DFT results

[LDA on r²SCAN+rVV10 geometries] unsupported (010) thin film of β-phase (C2/m) Ga2O3 with a thickness of 10 cation layers, indexed with a = 12.2 Å, b = 3.0 Å, c = 5.8 Å, coverage of 3 NH3 per 69 Å² on each surface (remark: not checked against measurements; sensitive to the arrangement of H): magnitude of the difference between its faces' vacuum levels = 0.00 eV
[PBEsol on r²SCAN geometries] half-monolayer O on Mo(110), (2×1) structure with O in threefold-coordinated hollow sites, one impact of a neutral 35 eV Ar atom, impinging along the normal 0.1 Å from the top atom (O), path 0.10 Å from O raised 1.1 Å above the top and 1.65 Å from Mo at the top, 0 K substrate (remark: not checked against measurements; one trajectory, not a mean): lasting energy change (of the relaxed slab and whatever left it, at rest, over the untouched slab and the free projectile) = 3.20 eV
[BEEF-vdW on rev-vdW-DF2 geometries] hydroxylated α-Al2O3(0001) surface with 15.3 bridging OH groups per nm², ordered monolayer of the aminosilane C15H35NOSi (O-H* + R-SiMe2(NMe2) → O-SiMe2R* + HNMe2, R = 11-hydroxyundecyl) (remark: this kind of calculation missed its lab check): packing density with the lowest energy per molecule (out of 2.04, 2.56 and 3.41) = 2.04 molecules/nm²
[optB88-vdW//rev-vdW-DF2] the reaction N2O* → N2* + O* on Ir(111) precovered with 1.9 (Cp) per nm², 1.61 nm² cell (remark: the same calculation in rev-vdW-DF2 missed its lab check on clean surfaces' barriers; the layer rearranges into a lower form than its reference; the layer has a lower arrangement that the search missed; counts from the reactant's rearranged layer; the top may be too high, as its layer is in a higher form than the reactant's): activation barrier from the adsorbed reactant = 0.09 eV
[GGA-PBEsol] 3-atom zinc cluster on oxygen-covered Ru(0001) (1/4 monolayer, hcp hollows, 2×2), no reaction with the surface (remark: the same calculation in r2SCAN+rVV10 missed its lab check): energy of the heaped or upright form less the flat-lying form = 2.14 eV
[r²SCAN] Si-Ce co-doped m-Hf0.5Zr0.5O2 (P21/c), 6.25 cat% Si and 6.25 cat% Ce, no applied stress, one SQS realization with cell contents Hf14Zr14Si2Ce2O64: mean static permittivity (at fixed strain) = 19.4, lowest principal static permittivity (at fixed strain) = 16.8, middle principal static permittivity (at fixed strain) = 19.4, highest principal static permittivity (at fixed strain) = 22.0
[PBEsol on HSE06 geometries] cubic diamond (C), complex formed by tin at a substitutional site and a monovacancy (Sn_C–V_C), charge +1, spin 1/2, about C2h symmetry, nucleus: Sn with 6 C at 2.09 to 2.10 Å, part of the defect, 2.09 Å from the atom with the most spin (remark: not a gapped ground state in this method; the isotropic part lacks core polarization): isotropic ¹¹⁹Sn hyperfine coupling a = 537 MHz, axial ¹¹⁹Sn hyperfine coupling b (A∥ = a + 2b) = -16.0 MHz
[HSE06 + one-dimensional multiphonon theory] monoclinic HfO2 (P21/c), complex formed by a scandium substitutional on hafnium and an oxygen vacancy (Sc_Hf–V_O), O site with 3 Hf ligands, mean bond length 2.08 Å, net spin moment 0 μB when the charge is +1 and 1 μB when it is 0, metastable geometry at charge 0 (remark: from an extrapolated curve; near or past the s-wave limit, so it only shows fast capture; such values missed their lab check badly, and real capture can be far faster): direct multiphonon capture cross-section at 300 K (electron capture at charge +1) = 2.2e-14 cm², direct multiphonon capture cross-section at 150 K (electron capture at charge +1) = 3.5e-14 cm², direct multiphonon capture cross-section at 450 K (electron capture at charge +1) = 1.6e-14 cm², direct multiphonon capture coefficient at 300 K (electron capture at charge +1) = 2e-07 cm³/s, activation energy of the capture cross-section near 300 K (electron capture at charge +1) = -0.02 eV
[PBEsol on r²SCAN geometries] TiN(111)–orthorhombic Hf0.5Zr0.5O2–TiN(111) sandwich structure with its oxygen content raised by 5.6 atoms/nm², Y on Hf's site (2.9 Å into the orthorhombic Hf0.5Zr0.5O2 from the electrode's outer plane that the polarization points towards; nearest its centre are Y at 0.0 Å, O at 2.2 Å and O at 2.2 Å) in a stack (remark: atoms' shifts narrowly missed their lab check; one small model of the interface; the oxide has a head-to-head domain wall): initial-state Zr 3d binding-energy shift caused by the defect (one atom 3.3 Å from the defect's centre, the 3rd highest in value of 3 sorts there) = -0.23 eV, initial-state Zr 3d binding-energy shift caused by the defect (one atom 3.3 Å from the defect's centre, the 2nd highest in value of 3 sorts there) = -0.16 eV, initial-state Zr 3d binding-energy shift caused by the defect (one atom 3.3 Å from the defect's centre, the highest in value of 3 sorts there) = -0.10 eV, initial-state Hf 4f binding-energy shift caused by the defect (one atom 3.4 Å from the defect's centre) = -0.06 eV, initial-state Zr 3d binding-energy shift caused by the defect (one atom 3.5 Å from the defect's centre) = -0.16 eV, initial-state O 1s binding-energy shift caused by the defect (mean over 2 atoms 3.6 Å from the defect's centre) = -0.09 eV
[optB88-vdW//rev-vdW-DF2] the reaction CoH(PF3)3* → Co(PF3)3* + H* on Co(0001) (remark: the same calculation in rev-vdW-DF2 missed its lab check): activation barrier from the adsorbed reactant = 0.22 eV
[PBEsol on r²SCAN+rVV10 geometries] TaC(110)/Pca2_1-Hf0.5Zr0.5O2(001)/TaC(110) heterostructure under short-circuit boundary conditions, cation-ordered monodomain film of 8 cation layers, rocksalt TaC electrodes strained to the film lattice, sharp interfaces, P relative to cubic fluorite (remark: the same calculation in HSE06 missed its lab check): electron barrier (interface that the polarization points away from) = 1.80 eV, electron barrier (interface that the polarization points toward) = 0.67 eV, hole barrier (interface that the polarization points away from) = 2.20 eV, hole barrier (interface that the polarization points toward) = 3.33 eV
[HSE06 on r²SCAN geometries] amorphous In-Zn oxide (In:Zn = 1:2), O atom (bonded to 3 In and 1 Zn; 3.52 Å from the defect) at interstitial H (charge -1; as a hydroxyl; nearest metals In at 2.4 Å, Zn at 2.5 Å, Zn at 2.5 Å, In at 2.6 Å and Zn at 3.4 Å) (remark: such values missed their lab check; a learned potential made the glass; it may ionize in a larger cell; metals trap two of the electrons, and in HSE06 such forms are almost never as stable as charge +1): quadrupole coupling C_Q of ¹⁷O = -2.82 MHz
[one-shot HSE06 on r²SCAN+rVV10 orbitals and geometries] freestanding ZrO2 membrane with (211) faces and 5 cation layers, derived from the antipolar orthorhombic Pbca polymorph, indexed with a = 10.1 Å, b = 5.3 Å, c = 5.1 Å, 4 × (O → 2 F) per 91 Å² surface cell on each side (remark: not checked against measurements; the k-mesh can miss a band edge): ionisation energy (mean of both faces) = 9.00 eV, electron affinity (mean of both faces) = 3.41 eV, calculated band gap (counting any surface states) = 5.6 eV
[HSE] Si(001) with an overlayer of Si2N2O, Si atom (bonded to 3 N at 1.67 to 1.74 Å and 1 O at 1.87 Å; 1.9 Å from the defect's centre; 2.1 Å into the amorphous Si2N2O from the interface) at an N vacancy (charge +1; 2.7 Å into the amorphous Si2N2O from the interface) in a stack (remark: one small model of the interface; atoms move off their sites): intrinsic-atomic-orbital (IAO) charge of Si (ground state) = 1.53 e
[ωB97X-D3(BJ)] transition state of the gas-phase silylation Rh(hfac)(CO)2 + SiHCl3 → Rh(SiCl3)(CO)2 + Hhfac, singlet path, step 2 of 2; Hhfac: hexafluoroacetylacetone (enol), hfac: hexafluoroacetylacetonate: Rh-O distance (bond that the reaction breaks) = 2.02 Å, Rh-O Mayer bond order (bond that the reaction breaks) = 0.44, H-Si distance (bond that the reaction breaks) = 2.57 Å, H-Si Mayer bond order (bond that the reaction breaks) = 0.05, Rh-Si distance (bond that the reaction forms) = 2.30 Å, Rh-Si Mayer bond order (bond that the reaction forms) = 0.91
[r²SCAN with half a core hole] amorphous In-Ga-Zn oxide (In:Ga:Zn = 4:2:3), O atom (neighbours In at 2.10 Å (which has 5 O), In at 2.15 Å (5 O), In at 2.21 Å (5 O), In at 2.52 Å (6 O); 2.56 Å from the defect) at an O vacancy (charge 0; the missing O was bonded to 3 In; nearest metals In at 1.5 Å, In at 2.1 Å, In at 2.5 Å, Zn at 2.8 Å and Zn at 3.3 Å) (remark: such values missed their lab check; a learned potential made the glass): shift of the onset of the O K-edge absorption (relative to the same atom without the defect) = -0.56 eV, shift of the centroid of the O K-edge absorption (relative to the same atom without the defect) = -0.15 eV